Simulation summary

r2SCAN meta-GGA gives a neutral P vacancy (V_P) in filled skutterudite YFe4P12 (μ_P at the P-rich limit) a ΔE_f without atomic relaxation of 3.19 eV and a change in net magnetic moment of 0.0 μB. r2SCAN with HSE06 band edges predicts that Sn-site Cr (Cr_Sn) in chalcopyrite BeSnAs2 in #122 (under the most favorable growth conditions for the defect) has a defect formation energy ΔH_D,q (q = 0, E_F = E_V) of 1.35 eV, a defect formation energy ΔH_D,q (q = -1, E_F = E_V) of 1.88 eV and a defect formation energy ΔH_D,q (q = -2, E_F = E_V) of 3.13 eV. r2SCAN+rVV10 predicts that the (100) surface of HIO3 in P212121 (ending in O over H, I and O, from the bulk band edges) has an ionization energy of 6.99 eV. DD-RSH-CAM gives interstitial H (H_i) in β-BaZrF6 a trap level E_t − E_v (+/-) of 8.77 eV and a trap depth E_c − E_t (+/-) of 3.70 eV.